Calculated properties

At the DFT (r2SCAN) level, Mg3Fe9Cr4O24 (P1) shows an enthalpy of formation of -1.98 eV atom⁻¹. According to r2SCAN+U+rVV10, MoZnCl$_4$ (C2/c, no. 15) has a mass per unit volume of 3.36 g/cm^3 and an energy relative to competing phases of 108 meV atom⁻¹.